Crystal & Space group & Case & Method & Remark & Result \\
\hline
InGaZnO$_4$ (amorphous, low density, 5.53 g/cm³) & - & O atom (of a hydroxyl; neighbours Zn at 2.05 Å (which has 5 O), In at 2.22 Å (6 O), In at 2.25 Å (6 O); H at 0.967 Å; 0.97 Å from the defect) at interstitial H (charge +1; as a hydroxyl; nearest metals Zn at 2.6 Å, In at 2.7 Å, In at 2.8 Å, Ga at 3.2 Å and Ga at 3.2 Å) & r2SCAN ΔSCF & a learned potential made the glass; includes a lasting rearrangement of the glass; without the cell's charged background, about 0.2 eV higher per unit of positive charge & ΔBE(O 1s) relative to the O mean in the defect-free film 1.38 eV \\
α-quartz silicon(IV) oxide & P3$_2$21 & Si-site Cd (CdSi), charge -2, atom: O with 1 Si at 1.56 Å and 1 Cd at 2.12 Å, 2.1 Å from the defect & r2SCAN ΔSCF & such values missed their lab check & O 1s core-electron binding energy shift (ΔCEBE) relative to the pristine lattice -4.36 eV; initial-state term of ΔE$_B$(O 1s) (defective minus perfect crystal) -3.72 eV; ΔE$_B$(O 1s) due to final-state effects (vs. the pristine host) -0.64 eV \\
SiO2 on Si(110) & - & O atom (bonded to 2 Si at 1.59 to 1.72 Å with an angle of 131°; 2.3 Å from the defect's centre; 1.2 Å into the amorphous SiO2 from the interface) at interstitial H (charge -1; 0.1 Å into the Si from the interface) in a stack & PBEsol ΔSCF on HSE06 geometries & atoms' shifts narrowly missed their lab check; one small model of the interface & ΔBE (O 1s, same atom, with defect minus without) -1.12 eV; contribution of initial-state effects to the oxygen 1s XPS shift compared with the same atom without the defect -1.07 eV; contribution of final-state screening to the oxygen 1s XPS shift compared with the same atom without the defect -0.05 eV \\
amorphous HfO2 on amorphous SiO2 (model 2) & - & O atom (bonded to 2 Si at 1.59 to 1.65 Å with an angle of 161°; 0.8 Å into the amorphous SiO2 from the interface) in a stack & PBEsol ΔSCF on HSE06 geometries & atoms' shifts narrowly missed their lab check; one small model of the interface; includes this model's interface dipole & oxygen 1s binding energy minus its average over the interior of the amorphous HfO$_2$ layer 1.43 eV; initial-state component of the oxygen 1s chemical shift from the mean peak position inside the amorphous HfO$_2$ 0.12 eV; O 1s final-state shift vs. the mean BE inside the a-HfO$_2$ layer 1.31 eV \\
Al$_2$O$_3$ (amorphous, 7.2 surface F per nm²) & - & O atom (bonded to H and C; donating an H bond to F) of intact adsorbed acetylacetone (enol), surface coverage 0.90 nm⁻² & PBEsol ΔSCF on r2SCAN+rVV10 geometries & not checked against measurements; one small patch, and a learned potential made the glass; the surface is metastable, as it has a lower form & core-level O 1s binding-energy shift (relative to O bonded to H and C in gaseous Hacac) 1.05 eV \\
monoclinic zirconium(IV) oxide & - & H–O complex ($\mathrm{H_{i}}$–$\mathrm{O_{i}}$), charge +1, on the O site with 3 Zr at 2.05 to 2.16 Å, atom: O with 1 H at 0.98 Å, 3 Zr at 2.20 to 2.31 Å and 2 O at 2.54 to 2.57 Å, 1.0 Å from the defect & PBEsol ΔSCF on r2SCAN geometries & such values missed their lab check & ΔE$_B$(O 1s) relative to the same site in the perfect lattice 2.08 eV; O 1s core-level binding energy shift relative to the average over O sites in the perfect crystal 1.85 eV \\
rutile tin(IV) oxide & - & F–In complex (FO–InSn), charge 0, atom: O with 2 Sn at 2.02 to 2.04 Å and 1 In at 2.14 Å, 2.1 Å from the defect & r2SCAN ΔSCF & such values missed their lab check & O 1s core-electron binding energy shift (ΔCEBE) relative to the pristine lattice -0.45 eV; initial-state term of ΔE$_B$(O 1s) (defective minus perfect crystal) -0.46 eV; ΔE$_B$(O 1s) due to final-state effects (vs. the pristine host) 0.01 eV \\
amorphous In-Ga-Zn oxide (In:Ga:Zn = 1:1:2) & - & O atom (neighbours Ga at 1.84 Å (which has 4 O), Zn at 2.03 Å (4 O), In at 2.22 Å (5 O), Zn at 2.25 Å (4 O); 3.79 Å from the defect) at an O vacancy holding one H (charge -1; as H on metal; the missing O was bonded to 2 In and 2 Zn; nearest metals Zn at 1.6 Å, In at 1.9 Å, Zn at 2.3 Å, In at 2.8 Å and Zn at 3.5 Å) & HSE06 ΔSCF on r2SCAN geometries & not checked against measurements; a learned potential made the glass; metals trap two of the electrons, and in HSE06 such forms are almost never as stable as charge +1; without the cell's charged background, about 0.2 eV higher per unit of positive charge & ΔBE(O 1s) relative to the O mean in the defect-free film 0.40 eV \\